First-principles data

Cu$_{4}$Rh$_{4}$TeO$_{32}$S$_{7}$ (Cm, no. 8)
functional: HSE06
total magnetic moment per atom: 0.00 μB per atom

VFe2Be (Fm-3m), (331) surface
functional: r2SCAN
electron work function: 4.25 eV

InMg$_{2}$SbO$_{6}$ (R3, no. 146), (10$\bar{1}$4)-oriented surface
functional: r2SCAN
remark: may be polar
surface energy γ: 1.67 J m-2

PdSr (Cmcm, no. 63)
functional: PBEsol
bulk modulus B$_{0}$: 44 GPa

Bi$_{5}$Ba$_{8}$S (I$\bar{4}$, no. 82)
functional: r2SCAN+rVV10
D$_{calc}$: 6.33 g cm⁻³
decomposition energy (negative if stable): 29 meV per atom
E$_{coh}$ per atom: 3.74 eV/atom
D(E$_{F}$): 0.62 per eV per atom

Be$_{2}$Ti (P6/mmm, no. 191), (11$\bar{2}$2)-oriented surface
functional: r2SCAN+rVV10
electron work function: 4.27 eV

ZnTiNb2O8 (C2/c)
functional: HSE06
theoretical minimum direct band gap: 4.64 eV
D$_{calc}$: 5.37 g cm⁻³
decomposition energy (negative if stable): 11 meV per atom

Sb$_{2}$TeCl (R$\bar{3}$m, no. 166)
functional: HSE06
theoretical E$_{gap}$: 0.15 eV

Y2GaS (Cmcm), neutral Y vacancy, Y-rich
functional: r2SCAN+rVV10
ΔE$_{f}$: 2.38 eV

PdWTi$_{2}$ (P4/mmm, no. 123), F$_{\mathrm{i}}$
functional: r2SCAN
F–host binding energy for a single guest atom: 1.86 eV
V(host + one F atom) − V(host): 14.3 Å³
change in the cell's net magnetic moment due to a single fluorine interstitial: 0.00 μ_B

Hg$_{3}$O$_{5}$As (P2$_{1}$/c, no. 14)
functional: r2SCAN
bulk modulus B$_{0}$: 44 GPa

Nb$_{3}$N (Pnma, no. 62), (100)-oriented surface
functional: r2SCAN
electron work function: 3.61 eV

MgZn2-type Al$_{2}$Hf, (10$\bar{1}$0)-oriented surface, slab: large
functional: RPBE
H adsorption energy (RPBE): -0.596 eV

ZrF$_{4}$ (P2$_{1}$/c, no. 14), Na$_{\mathrm{i}}$
functional: the study of a defect (r2SCAN, against HSE06's band edges, with one trapped carrier's self-interaction removed)
defect formation enthalpy at mid-gap E$_{F}$ under the growth conditions most favourable to the defect: -1.79 eV
formation energy of interstitial Na at mid-gap, referenced to elemental Na: -3.12 eV

Sc6RuBi2 (P-62m)
functional: r2SCAN
bulk modulus B$_{0}$: 74 GPa

Bi6IrO12 (R-3)
functional: HSE06
theoretical E$_{gap}$: 1.48 eV